[r²SCAN+rVV10] clean Ru(0001) surface, reaction Ru(tmm)(CO)3 → Ru(tmm)(CO)2* + CO* (Ru(tmm)(CO)3 = tricarbonyl(trimethylenemethane)ruthenium) at a full inhibitor layer of 2,2,6,6-tetramethyl-3,5-heptanedione (enol) (bound by Hthd → C11H19O2* + ½ H2; 1.9 per nm²), less one molecule per cell,, 1.57 nm² supercell (remark: not checked against measurements; the inhibitors move aside, over an unknown barrier): ΔETS (vs. separated reactants) = -4.00 eV, increase in TS energy caused by the inhibitor, relative to the uninhibited surface, each at its best site = -0.06 eV, E(adsorbed products) − E(separated reactants) = -4.27 eV
[optB88-vdW//r²SCAN+rVV10] methylated amorphous SiO2 with 2.8 Si-CH3/nm² and 1.4 OH/nm² (model of SiOCH), reaction O-H* + Ru(acac)3 → O-Ru(acac)2* + Hacac (Ru(acac)3 = tris(acetylacetonato)ruthenium) at a full inhibitor layer of (dimethylamino)trimethylsilane (bound by SiMe3(NMe2) + H* → SiC3H9* + C2H7N; 0.7 per nm²), 1.45 nm² supercell (remark: not checked against measurements; an unconfirmed saddle; one patch of a glass that a learned potential made; the slab may have a lower form): ΔETS (vs. separated reactants) = 0.20 eV
[rev-vdW-DF2//r²SCAN+rVV10] amorphous Si3N4 with 4.3 NH2 and 4.3 NH per nm², reaction Ru(tmm)(CO)3 → Ru(tmm)(CO)2* + CO (Ru(tmm)(CO)3 = tricarbonyl(trimethylenemethane)ruthenium) at a full inhibitor layer of benzotriazole (bound by benzotriazole + NH2* → C6H4N3* + NH3; 3.4 per nm²), 1.16 nm² cell (remark: not checked against measurements; from a constrained structure, not a true saddle; its edge-sharing tetrahedra may be unusually reactive; one patch of a glass that a learned potential made; the slab has a lower form): ΔETS (vs. separated reactants) = 3.24 eV, activation energy Ea referenced to the adsorbed state = 3.76 eV, increase in TS energy caused by the inhibitor, relative to the uninhibited surface, each at its best site = 2.26 eV
[optB88-vdW//r²SCAN+rVV10] bare W(110), reaction HfCp(NMe2)3 → Hf(C5H5)(NMe2)2* + NMe2* (HfCp(NMe2)3 = (cyclopentadienyl)tris(dimethylamido)hafnium) at a full inhibitor layer of methanesulfonic acid (bound by MeSO3H → CH3SO3* + ½ H2; 6.1 per nm²), 1.48 nm² cell (remark: not checked against measurements; a surface atom is drawn up, over an unknown barrier; from a constrained structure, not a true saddle; its electronic state is in doubt): ΔETS (vs. separated reactants) = 6.89 eV, activation energy Ea referenced to the adsorbed state = 7.91 eV, increase in TS energy caused by the inhibitor, relative to the uninhibited surface, each at its best site = 9.13 eV
[optB88-vdW//r²SCAN+rVV10] amorphous HfO2 surface bearing 6.7 OH groups per nm², reaction O-H* + Hf(OtBu)4 → O-Hf(OtBu)3* + tBuOH (Hf(OtBu)4 = tetrakis(tert-butoxo)hafnium) at a full inhibitor layer of acetic acid (bound by AcOH + OH* → C2H3O2* + H2O; 6.7 per nm²), less one molecule per cell,, 1.19 nm² supercell (remark: not checked against measurements; a higher saddle may lie on the way; a surface atom is drawn up, over an unknown barrier; an unconfirmed saddle; one patch of a glass that a learned potential made): ΔETS (vs. separated reactants) = -0.24 eV, increase in TS energy caused by the inhibitor, relative to the uninhibited surface, each at its best site = 1.81 eV
[HSE06-D3(BJ)//r²SCAN+rVV10] amorphous Al2O3 surface bearing 7.2 OH groups per nm², reaction O-H* + Hf(NMe2)4 → O-Hf(NMe2)3* + HNMe2 (Hf(NMe2)4 = tetrakis(dimethylamido)hafnium) at a full inhibitor layer of (dimethylamino)trimethylsilane (bound by SiMe3(NMe2) + H* → SiC3H9* + C2H7N; 2.7 per nm²), 1.11 nm² supercell (remark: not checked against measurements; one patch of a glass that a learned potential made; the slab has a lower form): ΔETS (vs. separated reactants) = 1.27 eV, activation energy Ea referenced to the adsorbed state = 2.13 eV, E(adsorbed products) − E(separated reactants) = 0.77 eV, ΔEr for non-interacting reactants going to non-interacting products = 0.76 eV